Calculated properties

Formula & Theory & Remark & n-type barrier height [eV] & p-type barrier height [eV] \\
\hline
Pm-3m FeCo(110) on Pnma MoO3(100) & r2SCAN+rVV10 with HSE06 band edges & this method failed a lab check: a barrier's change between two metals on one substrate & 0.23 & 2.98 \\